Computed values

We ran r2SCAN on HSE06 geometries on the Ti(i) defect in 4H-SiC (4H polytype, charge +2, spin 1, about C3v symmetry, nucleus: Si with 4 C at 1.84 to 1.97 Å and 1 Ti at 2.52 Å, 2.52 Å from the atom with the most spin, mean of 3 alike) (remark: the isotropic part lacks core polarization) and found that its ²⁹Si isotropic hf coupling (A_xx + A_yy + A_zz)/3 is 9.51 MHz and its axial spin-dipolar term b of the ²⁹Si A-tensor (A∥ = a_iso + 2b) is 0.28 MHz. We ran PBEsol on HSE06 geometries on the Ru(i) defect in diamond cubic Si [Fd-3m] (charge 0, spin 1, about Td symmetry, nucleus: Si with 4 Si at 2.35 to 2.36 Å, 5.93 Å from the atom with the most spin, mean of 12 alike) (remark: the isotropic part lacks core polarization) and found that its ²⁹Si isotropic hf coupling (A_xx + A_yy + A_zz)/3 is -3.28 MHz and its axial spin-dipolar term b of the ²⁹Si A-tensor (A∥ = a_iso + 2b) is -0.38 MHz. When the As(N) defect in β-Si3N4 (charge -3, spin 1/2, on the N site with 3 Si at a mean 1.74 Å, about C1 symmetry, nucleus: Si with 3 N at 1.78 to 1.84 Å and 1 As at 2.33 Å, 2.33 Å from the atom with the most spin) is calculated with PBEsol on HSE06 geometries (remark: this charge is never the stable one; the isotropic part lacks core polarization), the ²⁹Si isotropic hf coupling (A_xx + A_yy + A_zz)/3 is -252 MHz and the axial spin-dipolar term b of the ²⁹Si A-tensor (A∥ = a_iso + 2b) is -14.7 MHz. We ran DFT-HSE06 on the Al(Si) defect in sinoite (Si2N2O) (charge +1, spin 1, about C1 symmetry, nucleus: Si with 1 O at 1.60 Å and 3 N at 1.70 to 1.77 Å, 1.77 Å from the atom with the most spin, mean of 2 alike) (remark: the isotropic part lacks core polarization) and found that its ²⁹Si isotropic hf coupling (A_xx + A_yy + A_zz)/3 is 12.1 MHz and its axial spin-dipolar term b of the ²⁹Si A-tensor (A∥ = a_iso + 2b) is -0.17 MHz. We ran r2SCAN on HSE06 geometries on the v(Si)-H(i) complex in α-quartz SiO2 (charge 0, spin 1/2, about C1 symmetry, nucleus: Si with 4 O at 1.61 to 1.62 Å, 3.11 Å from the atom with the most spin) (remark: the isotropic part lacks core polarization) and found that its ²⁹Si isotropic hf coupling (A_xx + A_yy + A_zz)/3 is 0.10 MHz and its axial spin-dipolar term b of the ²⁹Si A-tensor (A∥ = a_iso + 2b) is -0.42 MHz. We ran r2SCAN on HSE06 geometries on Si on Ga's site next to a vacancy of In in InGaZnO4 [P2/m] (Ga and Zn ordered in rows, charge -1, spin 1/2, on the In site with 6 O at a mean 2.19 Å, about C1 symmetry, nucleus: Si with 4 O at 1.62 to 1.68 Å, part of the defect, 3.82 Å from the atom with the most spin) (remark: the isotropic part lacks core polarization) and found that its ²⁹Si isotropic hf coupling (A_xx + A_yy + A_zz)/3 is 0.19 MHz and its axial spin-dipolar term b of the ²⁹Si A-tensor (A∥ = a_iso + 2b) is -0.24 MHz. When the v(O)-H(i) complex in zircon-type HfSiO4 (charge 0, spin 1/2, about Cs symmetry, nucleus: Si with 4 O at 1.62 to 1.63 Å, 3.6 Å from the atom with the most spin) is calculated with DFT-HSE06 (remark: this charge is never the stable one; the isotropic part lacks core polarization), the ²⁹Si isotropic hf coupling (A_xx + A_yy + A_zz)/3 is -48.5 MHz and the axial spin-dipolar term b of the ²⁹Si A-tensor (A∥ = a_iso + 2b) is -1.03 MHz. We ran r2SCAN on HSE06 geometries on the C(Si)-v(Si) complex in zinc-blende Si0.5Ge0.5 (an ordered alloy, charge +1, spin 1/2, about Cs symmetry, nucleus: Si with 4 Ge at 2.39 to 2.44 Å, 5.63 Å from the atom with the most spin) (remark: sensitive to the k-mesh; the isotropic part lacks core polarization) and found that its ²⁹Si isotropic hf coupling (A_xx + A_yy + A_zz)/3 is -18.3 MHz and its axial spin-dipolar term b of the ²⁹Si A-tensor (A∥ = a_iso + 2b) is -2.77 MHz.